1. Cu2HfTi3 in P4/mmm, constrained to the Sc3HfCu2 lattice: DFT (r2SCAN) density of states within about 0.2 eV of the Fermi level 1.028 states/eV per atom, spin polarisation near the Fermi level 2.91 %, largest spin moment on one atom 1.010 μB, Drude plasma energy (mean over directions) 2.946 eV, Drude plasma energy (in the basal plane) 3.242 eV, Drude plasma energy (along c) 2.240 eV
2. AgCu5 in P4/mmm, +1.5% strain along [110], no Poisson relaxation: WC density of states within about 0.2 eV of the Fermi level 0.296 states/eV per atom, energy relative to the unstrained cell 1.626 meV/atom, uniaxial stress, positive in tension 2.331 GPa
3. Hf2AlC in R3m, on the lattice of Hf2GaC: hybrid DFT (HSE06) density of states within about 0.2 eV of the Fermi level 0.194 states/eV per atom, mean Fermi velocity 7.303 10⁵ m/s
4. Ni3InSn2 in P6/mmm: WC density of states within about 0.2 eV of the Fermi level 0.380 states/eV per atom